DFT results

According to HISS, defect complex V_O + 2 H near the heterointerface of a monoclinic HfO2(001) film on amorphous SiO2 (2.0 Å into the amorphous SiO2 from interface 1) (remark: one site in one model; the same calculation in HSE06 missed its lab check) has a trap level E_t(+2/0) above E_V of monoclinic HfO2 of 4.77 eV.